Simulation summary

Within r²SCAN, Cu₂YLa₂ (P4/mbm, tetragonal) is found to have a field gradient Vzz (Cu) of 5.52 ×10²¹ V/m², a field gradient's asymmetry (Cu) of 0.11, a quadrupole coupling size (Cu) of 29.3 MHz and a highest NQR line (Cu) of 14.7 MHz.